First-principles data

When H3IS [R3m] is calculated with r²SCAN+rVV10, the formation energy from the elements is -0.14 eV/atom.

We ran r²SCAN on Sc2NiAl8 intermetallic [P4/mmm] and found that its interband ε2 averaged over 800–2500 nm is 23.

When Ag2TeSeS2 [Cc] is calculated with r²SCAN, the minimum tellurium–sulfur bond distance d_min is 2.36 angstrom, the minimum silver–sulfur bond distance d_min is 2.50 angstrom and the minimum tellurium–selenium bond distance d_min is 2.55 angstrom.

We ran r²SCAN on HfZrZn [I4mm] and found that its rigidity modulus is 57.6 GPa, its Young's modulus of elasticity is 147 GPa, its transverse contraction ratio is 0.28, its density is 9.29 g cm⁻³, its bulk modulus is 112 GPa and its universal elastic anisotropy index is 1.4.